First-principles data

1. Ta31Sb5Se4 (space group P4): DFT (r2SCAN) average volume per atom 18.9 A^3/atom
2. NbZrSr2Rb4O7N (space group Pc): r²SCAN+rVV10 K0 74 GPa
3. L21 Co2ScSi: DFT (r2SCAN) ΔHf -0.53 eV per atom
4. Au2Zr4C3 (space group R-3m), (0001) slab: DFT (r2SCAN) fluorine adsorption energy calculated with the r²SCAN functional -0.27 eV
5. TlAu6Cu18Te (space group Amm2): DFT (r2SCAN) ΔHf -0.03 eV per atom
6. Ru2CaO6 (space group P-31m): r²SCAN+rVV10 average volume per atom 12.5 A^3/atom
7. CsNi2SiAsO7 (space group R-3): r²SCAN+U+rVV10 ρ 4.85 g cm⁻³
8. TiHfCN (space group R-3m): DFT-PBEsol ΔHf -1.43 eV per atom
9. tetragonal Mo2B (space group I4/mcm), (211) slab: DFT (r2SCAN) specific surface energy 3.08 J m⁻²
10. alpha-GaF3: optB86b-vdW ρ 4.56 g cm⁻³, ΔE vs. competing phases -892 meV per atom [experimental value: density 4.47 g/cm³ (trigonal, heated in F2 at 630 C)]
11. Ba3SrCu8Te8 (space group Pm): HSE06 with spin-orbit coupling HSE06 direct–fundamental gap difference including SOC 0.00 eV, SOC-induced band gap narrowing (HSE06) 0.17 eV
12. W2ScN4 (space group Pnnm), (110) slab: DFT (r2SCAN) WF 5.59 eV
13. Ni2TbP (space group Pnma), (201) slab, spin-unpolarized: DFT (r2SCAN) WF 3.44 eV
14. Sn2Cd2Sb3P (space group C2): hybrid DFT (HSE06) calculated bandgap 0.35 eV
15. SnAl2MgN4 (space group Pc): DFT (r2SCAN) ρ 4.38 g cm⁻³, crystal binding energy relative to isolated atoms 4.97 eV per atom
16. Bi2Th2Li4Te3 (space group R-3m), neutral Te vacancy defect, Te-rich limit: r²SCAN+D4 E_f 4.17 eV